Crystal; Space group; Case; Functional; Theoretical smallest direct gap [eV]
monoclinic Ba2LaNbO6; C2/m, monoclinic; biaxially strained by +1% in the (001) plane; RPBE; 3.236